Simulation summary

1. Ti(OiPr)4 adsorbed on a free monolayer of WS2, coverage 0.72 per nm², intact: r2SCAN+rVV10 closest nonbonded contact between adsorbate Ti and surface S 3.37 Å, largest change in titanium-oxygen bond length on adsorption -0.026 Å